Calculated properties

1. orthorhombic Ti4RhAl7 [Pmmm, orthorhombic]: PET-OMat-S (machine-learned potential) formation energy -0.49 eV per atom
2. rhombohedral SiGe [R-3m, rhombohedral], -0.5% biaxial strain parallel to (0001): GFN1-xTB (tight binding) energy relative to the unstrained cell 0.622 meV/atom, mean in-plane stress, positive in tension -0.811 GPa
3. CoAl [P63/mmc]: DFT (PBE) magnetic moment 0.33 μB per atom
4. Ba2RuNbO6 [P4/mmm]: DFT (PBE) formation energy -2.38 eV per atom
5. orthorhombic CdZnF4 [Cmmm, orthorhombic], -2% [100] uniaxial strain: HSE06@PBE computed smallest direct gap 5.341 eV
6. monoclinic W4S3Se5 [Cm, monoclinic], +1.5% biaxial strain in (100), no Poisson relaxation: DFT-LDA (remark: doubtful) electron effective mass 0.53 electron masses
7. B2 IrAl: revTPSS computed band gap 0.00 eV
8. orthorhombic sodium bismuth disulfide [Cccm, orthorhombic]: r²SCAN+D3(BJ) (remark: doubtful) hole mass (harmonic mean over directions) 0.220 m_e
9. rhombohedral GaAlO3 [R-3, rhombohedral], +1.5% biaxial strain in (0001), no Poisson relaxation: DFT (PBE) mean in-plane stress, positive in tension 7.702 GPa
10. ScInN2 [P4/mmm]: DFT (PBEsol) density 6.563 g/cm³, mean distance to the nearest neighbour 2.272 Å
11. HfSnS2Se2, atomically thin sheet, +2% in-plane uniaxial strain perpendicular to the shortest lattice vector: DFT (PBE) (remark: doubtful) work function 6.15 eV
12. rhombohedral WMo3 [R-3m, rhombohedral], +2.4% [1-100] uniaxial strain: PET-MAD-S 1.6 (machine-learned potential) volume 16.0 Å³ per atom